| Crystal | Space group | Functional | net spin moment [Bohr magnetons per atom] |
|---|---|---|---|
| Zr6Ni2Sn | Immm | r2SCAN | 0.2 |
| BaCaCl4 | C2/c | r2SCAN+rVV10 | 0.0 |
| NbSi₂CN₃ | P3m1 | r2SCAN+rVV10 | 0.0 |
| NaScO₂ | I4₁/amd | HSE06 | 0.0 |